Simulation summary

Within r2SCAN+rVV10, YB3O6 [C2/c] is found to have a calculated bandgap energy of 6.3 eV.

cubic RhNbGe [F-43m] was studied in r2SCAN, where its net spin moment equals 0.0 Bohr magnetons per atom.